Calculated properties

compound  symmetry  system  theory  remark  result  observed
AlInO3  R-3c  ε_biax = -1% in the (0001) plane  DFT (PBE)  -  total energy per atom referenced to zero strain 3.294 meV per atom; average in-plane stress (σxx + σyy)/2 (tensile > 0) -4.878 GPa  -
NaAuH2O2  Pm  at 4 GPa  DFT (PBEsol)  -  unit cell dimension a 3.273 angstrom; cell length b 3.426 angstrom; c lattice constant 5.528 angstrom; crystallographic density Dx 7.001 g/cm3; mean nearest-neighbor separation 1.411 angstrom; d_min(O–first shell) 0.989 angstrom  -
Mg2ZnO3  C2/m  -  DFT (PBE)  -  unit cell dimension a 13.18 angstrom; cell length b 3.031 angstrom; c lattice constant 6.048 angstrom; crystallographic density Dx 4.579 g/cm3; mean nearest-neighbor separation 2.125 angstrom; conventional-cell β 103.3 degrees  -
Al2B3N5  R3m  +3% uniaxial strain along [0001], other dimensions held  DFT (PBEsol)  -  directionally averaged hole effective mass (harmonic mean) 0.951 m₀; total energy per atom referenced to zero strain 15.14 meV per atom; uniaxial stress (tension positive) 20.84 GPa  -
W2MoSi6  C222  -  HSE06 hybrid DFT  -  calculated smallest direct gap 0.997 eV  -
stannite Cu2HgGeS4  I-42m  +0.75% uniaxial strain along [110]  r2SCAN meta-GGA  -  mean ε_trans -0.241 %  -
Fe2RuPd  Pmmm  -  PET-OMat-S (machine-learned potential)  -  bulk modulus 120 GPa  -
Pb2SeTe  P3m1  -  DFT (PBEsol)  -  heat of formation -0.29 eV/atom  -
hcp zinc metal  -  ε_biax = +1.5% in the (11-20) plane  DFT (PBEsol)  without LO-TO splitting  highest optical phonon frequency at Γ 147 cm⁻¹  unstrained Zn (hcp, P63/mmc): highest zone-centre phonon = 4.57 THz, or 152 cm⁻¹ (80 K, Γ3+ mode)
Mg2Zn3STe4  Cm  -  PET-MAD-S 1.6 (machine-learned potential)  -  heat of formation -0.86 eV/atom  -
LaTaO4  P-4m2  -  GW (G₀W₀@PBE)  -  calculated smallest direct gap 3.823 eV  -
SrCaZr2O6  I-42m  uniaxial ε_[001] = +2%, ε⊥ = 0  HSE06@PBE  -  calculated bandgap 5.65 eV  -